formula  symmetry  case  theory  remark  result  lab value
triclinic ordered Al₁.₇₅Ga₀.₂₅NP  P1, No. 1  -  LMBJ  -  mean electron effective mass 0.46 electron masses  -
BiInMgSn  -  thin (110)-oriented layer, ~7 Å thick, indexed on the ordered crystal's axes  vdW-DF3-opt1  -  work function 4.21 eV  -
triclinic Cd₅Se₅TeZn  P1, No. 1  selenium-site sulfur (S_{Se}) (site 2 of 5), 1/10 substitution  PET-MAD-S 1.6 (machine-learned potential)  -  substitution energy -0.12 eV  -
TiCr3CuTe8  R3m  -  DFT (r2SCAN)  -  volume 26.5 Å³ per atom  -
rhombohedral ordered Sr₀.₃₇₅Ca₀.₆₂₅  R3̄m, No. 166  -  MACE-MPA-0 (machine-learned potential)  -  shear modulus (Hill average) 5.06 GPa; Young's modulus (Hill average) 13.65 GPa; elastic constant C11 29.09 GPa; elastic constant C12 9.98 GPa; elastic constant C13 6.02 GPa; elastic constant C33 33.01 GPa  -
orthorhombic Ir₂Pt  Cmcm, No. 63  platinum-site nickel (Ni_{Pt}), 1/12 substitution  PET-OMat-S (machine-learned potential)  -  substitution energy -0.12 eV  -
AuAg2Sn2  I4mm  -  DFT (r2SCAN)  -  density 10.07 g/cm³; mean distance to the nearest neighbour 2.904 Å; mean distance from Sn to its 10 nearest neighbours 3.225 Å  -
cubic IrYZn₄  F4̄3m, No. 216  neutral iridium-on-yttrium antisite defect (Ir_{Y}), pure-element reservoirs, 24-atom supercell  SevenNet-l3i5 (machine-learned potential)  -  formation energy 1.88 eV  -
wurtzite magnesium telluride  -  magnesium-site rhenium (Re_{Mg}), 1/24 substitution  DFT (LDA)  doubtful  calculated widest gap near the Fermi level 0.692 eV  undoped MgTe (β, wurtzite, P63mc): band gap 3.49 eV (direct)
orthorhombic Ge₂Ni₄Sc₃Si₂  Immm, No. 71  neutral silicon-on-germanium antisite defect (Si_{Ge}), 33 atoms/cell  DFT (LDA)  -  density of states within about 0.4 eV of the Fermi level 0.536 states/eV per atom  -
scheelite hafnium germanate  -  oxygen-site bromine (Br_{O}), 1/16 substitution  DFT (r2SCAN)  -  substitution energy 7.36 eV  -
double perovskite CoMnO₆Y₂  -  -  DFT (r2SCAN)  -  volume 10.9 Å³ per atom  -
tetragonal Au₂PtY  I4̄m2, No. 119  neutral platinum self-interstitial (Ptᵢ), 36 atoms/cell  HSE12  -  density of states within about 0.4 eV of the Fermi level 0.254 states/eV per atom  -
triclinic Cu₂La₂P₃  P1̄, No. 2  phosphorus-site sulfur (S_{P}) (8-fold site), 1/12 substitution  DFT (LDA)  doubtful: it includes the strain energy of another functional's geometry  substitution energy -0.56 eV  -
CoNi2Ga3  P4/mmm  (110) surface, 8.0 Å film  HSEsol  doubtful: it includes the strain energy of another functional's geometry  surface energy 1.69 J/m²  -
rhombohedral tantalum disulphide  R3̄m, No. 166  tantalum-site lead (Pb_{Ta}), 1/8 substitution  GAM  doubtful: it includes the strain energy of another functional's geometry  substitution energy 3.37 eV  -